- T4-type C adatom (directly above a second-layer C) with a dangling bond backed by three Si, near nitrided SiO₂ on the polar faces of 4H-SiC, 0.5 Å into the amorphous SiO2 from interface 1, the Si face, (0001), of 4H-SiC against nitrided SiO2, total charge -1, reaction: C-H + H in a bond of the channel → bare C + H2: HISS (remark: one path at one site in one model; the bonds that change differ from those named; a lower spin state wasn't relaxed; the same calculation in HSE06 missed its lab check) energy of the initial state relative to the neutral dangling bond alone, H2 in the gas and an electron at the conduction edge of 4H-SiC -4.05 eV, energy of the transition state relative to the neutral dangling bond alone, H2 in the gas and an electron at the conduction edge of 4H-SiC 0.66 eV, energy of the final state relative to the neutral dangling bond alone, H2 in the gas and an electron at the conduction edge of 4H-SiC -0.17 eV